Simulation summary

* A-La2O3, Sr–H defect pair (Sr_La–H_i), q = 0: DFT (r2SCAN) Bader charge of La (one atom 3.8 Å from the defect's centre) 2.08 e, Bader charge of La (one atom 4.6 Å from the defect's centre) 2.09 e, Bader charge of O (one atom 5.5 Å from the defect's centre) -1.36 e